Computed values

Formula & Space group & System & Method & Remark & Result \\
\hline
MnFe3Co3 & Fmm2 & - & PBEsol & - & near-Fermi-level density of states (DOS, window half-width ≈ 0.4 eV) 1.192 states/eV per atom; spin polarisation in the vicinity of the Fermi level -20.49 %; G_VRH 93.73 GPa; VRH Young's modulus 245.4 GPa; maximum local spin moment 2.551 Bohr magnetons; polycrystalline Poisson's ratio ν (Hill average) 0.309 \\
Mo2Te8VW & Pmm2 & neutral vacant tellurium site (Va_Te) (site 3 of 4), 24-site supercell & vdW-DF-cx & doubtful: the cell, or its vacuum, may be too small for this result & near-Fermi-level density of states (DOS, window half-width ≈ 0.4 eV) 0.369 states/eV per atom; spin polarisation in the vicinity of the Fermi level 4.22 %; total spin moment per cell 1.201 Bohr magnetons; maximum local spin moment 1.292 Bohr magnetons \\